transition-state theory on r2SCAN+rVV10 (no better than guessing on published processes) run on W(110) (bare) against a-Si3N4 terminated by NH2 at 4.3 per nm² and NH at 4.3 per nm², initial uptake of Mo(CO)6 after the inhibitor 2,2,6,6-tetramethyl-3,5-heptanedione (enol) (100 Pa; a layer with a one-molecule gap in each cell wherever it stays), precursor pressure of 10 Pa (remark: this method missed its lab check on sticking probabilities; first steps on ideal surfaces, not a film's selectivity; one patch of a glass that a learned potential made; the slab has a lower form; this approach missed its lab check on selectivity; uptake on W(110) may be too high) finished: log10 of the uptake selectivity for W(110) over Si3N4 (ratio of rates) at 150 °C = 11.8, log10 of the uptake selectivity for W(110) over Si3N4 (ratio of rates) at 250 °C = 10.3, log10 of the uptake selectivity for W(110) over Si3N4 (ratio of rates) at 350 °C = 9.3